DFT results

[PBEsol on rescaled r²SCAN geometries] Ru2Al3 (space group I4/mmm), C trapped at a vacancy of Ru, C next to 4 Ru and 1 Al, one Al atom moved from its own site to a site of Ru, including the vacancy's formation, C taken from diamond, removed Ru referred to the pure element (remark: not checked against measurements): solution energy E_sol excluding zero-point energy = 3.54 eV
[RPBE on r²SCAN geometries] Au atom inserted into amorphous Ti37Al27C36, relaxed from the largest voids, site-averaged (remark: not checked against measurements; a learned potential made the glass; an estimate, as the glass settled further at some sites): solution energy with bulk gold as the reference state = -0.26 eV
[PBEsol on r²SCAN geometries] trinickel silicide (space group Pm-3m), substitutional palladium impurity at the silicon site (remark: not checked against measurements): Pd impurity formation energy, referenced to bulk Pd and bulk Si = 3.21 eV
[optB86b-vdW on r²SCAN geometries] dinickel silicide (space group Pnma), substitutional copper impurity at the silicon site (remark: not checked against measurements): Cu impurity formation energy, referenced to bulk Cu and bulk Si = 1.30 eV
[r2SCAN] ruthenium monosilicide (space group Pm-3m), gallium at an interstitial site (remark: not checked against measurements; it pushes an atom of Si off its site): E_sol(Ga) vs. bulk Ga = 6.71 eV
[r2SCAN] PtAl2 (space group Fm-3m), B trapped at a vacancy of Pt, B next to 8 Al, including the vacancy's formation, B taken from α-rhombohedral B, removed Pt referred to the pure element (remark: not checked against measurements): solution energy E_sol excluding zero-point energy = 2.73 eV
[PBEsol on r²SCAN geometries] Ge atom inserted into amorphous Ti38B25N37, relaxed from the largest voids, site-averaged (remark: not checked against measurements; a learned potential made the glass): solution energy with bulk germanium as the reference state = 1.48 eV
[PBEsol on r²SCAN geometries] K atom inserted into amorphous WSi2, relaxed from the largest voids, site-averaged (remark: not checked against measurements; a learned potential made the glass): solution energy with bulk potassium as the reference state = 2.81 eV